Simulation summary

## CdLa₃N in Pm3̄m
r2SCAN+rVV10 results
density: 6.75 g/cc
signed distance to the hull of all other phases (positive above): 12 meV/atom
cohesive energy: 4.61 eV per atom
density of states at the Fermi level: 0.77 per eV per atom

## Sn₂AgLi₂ in I4₁/amd
r2SCAN meta-GGA results
density: 5.53 g/cc
signed distance to the hull of all other phases (positive above): 171 meV/atom
cohesive energy: 2.66 eV per atom
density of states at the Fermi level: 0.31 per eV per atom

## InNaSe₂ in I4̄2d
r2SCAN+rVV10 results
density: 4.17 g/cc
signed distance to the hull of all other phases (positive above): 42 meV/atom
cohesive energy: 3.27 eV per atom

## InPd₂Ti₂ in P4/mbm
r2SCAN meta-GGA results
density: 8.30 g/cc
signed distance to the hull of all other phases (positive above): 8 meV/atom
cohesive energy: 4.53 eV per atom
density of states at the Fermi level: 0.79 per eV per atom

## NiAsP in P2₁3
r2SCAN meta-GGA results
density: 6.24 g/cc
signed distance to the hull of all other phases (positive above): 32 meV/atom
cohesive energy: 3.96 eV per atom
density of states at the Fermi level: 0.14 per eV per atom

## ScTeI in F4̄3m
r2SCAN+D4 results
density: 4.87 g/cc
signed distance to the hull of all other phases (positive above): 26 meV/atom

## Ba₄Sb₅Br₂ in I4/mmm
r2SCAN+rVV10 results
density: 5.69 g/cc
signed distance to the hull of all other phases (positive above): 69 meV/atom
cohesive energy: 3.72 eV per atom
density of states at the Fermi level: 0.46 per eV per atom

## Ga₇Ge₂Sb₉H₂ in Amm2
r2SCAN meta-GGA results
density: 5.18 g/cc
signed distance to the hull of all other phases (positive above): 51 meV/atom
cohesive energy: 2.87 eV per atom

## Ca3Pd in Pnma
r2SCAN meta-GGA results
density: 2.99 g/cc
signed distance to the hull of all other phases (positive above): 0 meV/atom
cohesive energy: 3.01 eV per atom
density of states at the Fermi level: 0.59 per eV per atom

## MoP (molybdenum monophosphide) in P6₃/mmc
r2SCAN meta-GGA results
density: 7.29 g/cc
cohesive energy: 5.16 eV per atom
density of states at the Fermi level: 0.43 per eV per atom
experiment: MoP (P-6m2): density = 7.34 g/cm³

## BeSc in Pm3̄m
r2SCAN meta-GGA results
density: 2.80 g/cc
signed distance to the hull of all other phases (positive above): 66 meV/atom
cohesive energy: 3.97 eV per atom
density of states at the Fermi level: 0.69 per eV per atom

## Al₇Ag₂Y₃ in R3̄m
r2SCAN meta-GGA results
density: 4.80 g/cc
signed distance to the hull of all other phases (positive above): -30 meV/atom
cohesive energy: 4.10 eV per atom
density of states at the Fermi level: 0.35 per eV per atom

## Cu₂RbSi in R3̄m
r2SCAN meta-GGA results
density: 4.37 g/cc
signed distance to the hull of all other phases (positive above): 21 meV/atom
cohesive energy: 3.36 eV per atom
density of states at the Fermi level: 0.42 per eV per atom

## Al₃PbTe₄ in R3̄m
r2SCAN+rVV10 results
density: 5.00 g/cc
cohesive energy: 3.43 eV per atom

## Nb₂SrLi₂O₇ in I4/mmm
r2SCAN meta-GGA results
density: 4.70 g/cc
signed distance to the hull of all other phases (positive above): 11 meV/atom
cohesive energy: 6.06 eV per atom

## CuSb₂ in Pa3̄
r2SCAN meta-GGA results
density: 7.62 g/cc
signed distance to the hull of all other phases (positive above): 103 meV/atom
cohesive energy: 2.89 eV per atom
density of states at the Fermi level: 0.42 per eV per atom

## Sr₂BaGeBr₂ in P3̄m1
r2SCAN+rVV10 results
density: 4.73 g/cc
signed distance to the hull of all other phases (positive above): 129 meV/atom
cohesive energy: 3.67 eV per atom

## Ga₃Ti in I4/mmm
r2SCAN meta-GGA results
density: 6.95 g/cc
signed distance to the hull of all other phases (positive above): 5 meV/atom
cohesive energy: 3.69 eV per atom
density of states at the Fermi level: 0.27 per eV per atom

## HfOS (hafnium oxysulfide) in P2₁3
rev-vdW-DF2 results
density: 8.22 g/cc
signed distance to the hull of all other phases (positive above): -20 meV/atom

## northupite (Na₃MgC₂O₆Cl)
r2SCAN meta-GGA results
density: 2.41 g/cc
signed distance to the hull of all other phases (positive above): -7 meV/atom
cohesive energy: 5.02 eV per atom
experiment: density = 2.4 g/cm³ (northupite)

## Ni₂YCaO₄ in P4/mmm
r2SCAN meta-GGA results
density: 5.64 g/cc
signed distance to the hull of all other phases (positive above): 132 meV/atom
cohesive energy: 5.68 eV per atom
density of states at the Fermi level: 0.11 per eV per atom

## Ca2MgNi3N3 in P42/mmc
r2SCAN meta-GGA results
density: 4.34 g/cc
signed distance to the hull of all other phases (positive above): 25 meV/atom
cohesive energy: 4.45 eV per atom
density of states at the Fermi level: 0.35 per eV per atom

## ThAg₂F₆ in P6̄2m
r2SCAN meta-GGA results
density: 7.27 g/cc
signed distance to the hull of all other phases (positive above): -2 meV/atom
cohesive energy: 4.88 eV per atom

## LiCsTeO₃ in R3m
BEEF-vdW results
density: 3.48 g/cc

## PbSr₃N in Pm3̄m
GGA-PBE results
density: 5.44 g/cc
signed distance to the hull of all other phases (positive above): -48 meV/atom
cohesive energy: 3.20 eV per atom
density of states at the Fermi level: 0.91 per eV per atom

## AuSbS in Pca2₁
r2SCAN+D4 results
density: 7.93 g/cc
signed distance to the hull of all other phases (positive above): 42 meV/atom

## La2CuPaO6 in P63/mmc
r2SCAN meta-GGA results
density: 7.03 g/cc
signed distance to the hull of all other phases (positive above): 4 meV/atom
cohesive energy: 6.91 eV per atom

## CaRbI₃ in R3c
r2SCAN+rVV10 results
density: 3.84 g/cc
cohesive energy: 3.26 eV per atom

## Au₂PdHf in Pmn2₁
r2SCAN meta-GGA results
density: 16.46 g/cc
signed distance to the hull of all other phases (positive above): 8 meV/atom
cohesive energy: 4.97 eV per atom
density of states at the Fermi level: 0.36 per eV per atom

## ScB (scandium monoboride) in R3̄m
r2SCAN meta-GGA results
density: 3.36 g/cc
signed distance to the hull of all other phases (positive above): 25 meV/atom
cohesive energy: 5.76 eV per atom
density of states at the Fermi level: 0.50 per eV per atom

## Al₃In₂K₂F₁₃ in P1̄
r2SCAN+rVV10 results
density: 3.80 g/cc
signed distance to the hull of all other phases (positive above): 15 meV/atom
cohesive energy: 4.86 eV per atom

## NiLaGe in I4₁md
r2SCAN meta-GGA results
density: 7.08 g/cc
signed distance to the hull of all other phases (positive above): -32 meV/atom
cohesive energy: 4.92 eV per atom
density of states at the Fermi level: 0.75 per eV per atom